Simulation summary

Mg2Si [Fm-3m], (110) surface, 11.2 Å film by WC => computed minimum direct band gap 0.382 eV; vs experiment: bulk Mg2Si (fluorite, Fm-3m): smallest direct gap 2.1 eV (Γ15 to Γ1 transition, from optical spectra)
skippenite (Bi2Se2Te), 2D sheet, 1 layer by PBE+D3(BJ) => conduction band minimum below the vacuum level 4.71 eV
RuCoSi2 [P21] by SevenNet-l3i5 (machine-learned potential) => formation energy -0.59 eV/atom
Ru2LaP2 [I4/mmm], (101) facet, 7.5 Å film by r2SCAN meta-GGA => density of states within about 0.2 eV of the Fermi energy 0.724 states/eV per atom
WSiC2 [P3m1] by revTPSS => density of states within about 0.4 eV of the Fermi energy 0.336 states/eV per atom
Cr2Cl3Br3, sheet by RPBE+U => net magnetization 0.75 μ_B/atom
AlGa2As2Sb [I-4m2], (100) facet, 4.2 Å film by HSE06@PBE => computed minimum direct band gap 1.626 eV
Sn4GeSi3 [R3m], Sb substituting for Si (next to 3 Ge and 1 Si), under +1% of biaxial strain in the (0001) plane, 1 in 12 by DFT-LDA (remark: doubtful) => density of states within about 0.4 eV of the Fermi energy 0.218 states/eV per atom
In4CuAg [I422] by PET-MAD-S 1.6 (machine-learned potential) => bulk modulus B 60 GPa
ZrHfO4 [I41/a], (110) facet, 3.6 Å film by RPBE (remark: doubtful: it includes the strain energy of another functional's geometry) => surface energy σ 0.59 J/m2
NaCl-type BiLu by PET-OMat-S (machine-learned potential) => volume 30.4 Å3/atom
AlGa5P3As3 [P1] by DFT (PBEsol) => lattice parameter a 3.929 Å, unit cell dimension b 7.862 Å, cell length c 8.765 Å
Nb4ZrHf3N8 [P-6m2], boron substituting for nitrogen (next to 3 Hf and 3 Nb), 1 in 16 by DFT (PBEsol) => substitution energy E_sub 2.16 eV
Sb2Te3 [R-3m], 2D sheet, 3 layers by optB88-vdW => cleavage energy 0.40 J/m2
BiSbSTe2, 2D sheet by r2SCAN meta-GGA (remark: doubtful) => hole effective mass (harmonic mean over directions) 0.490 m_0
NiPtCo2Si4 [Pm] by PET-OMat-S (machine-learned potential) => volume 12.8 Å3/atom
TiZrGe2Si2 [C2] by r2SCAN meta-GGA => volume 16.2 Å3/atom
CoTiSi4 [Amm2], (010) facet, 3.5 Å film by r2SCAN meta-GGA => workfunction 4.67 eV
GeO2, slab model of the (101) surface, about 7 Å thick, with Se for the outermost O by HSE06 hybrid DFT => VBM depth below vacuum 5.79 eV
TiNbGe4 [F222] by PET-MAD-S 1.6 (machine-learned potential) (remark: without LO-TO splitting) => maximum zone-center phonon frequency (no LO-TO splitting) 285 cm⁻¹
BiSbTe3 [P21/m] by r²SCAN+D3(BJ) => average interlayer distance d 10.42 Å
CoRuGeSi [P21], (100) facet, 4.6 Å film by DFT (PBEsol) => net magnetization 0.11 μ_B/atom
MoWS3Se [Pm], 2D sheet, 1 layer by SevenNet-l3i5 (machine-learned potential) (remark: doubtful: it includes the strain energy of another functional's geometry) => formation energy -0.80 eV/atom
1T-PtSe2 by rev-vdW-DF2 => density of states within about 0.2 eV of the Fermi energy 0.205 states/eV per atom